Simulation summary

AlSnSe [R-3m, no. 166] by r2SCAN+rVV10 → plasma frequency 2.00 eV, rms Fermi velocity 4.47 ×10⁵ m/s, resistivity times mean free path 62.9 ×10⁻¹⁶ Ω m², lowest plasma frequency 0.83 eV, highest plasma frequency 2.38 eV, resistivity times mean free path along best axis 46.3 ×10⁻¹⁶ Ω m²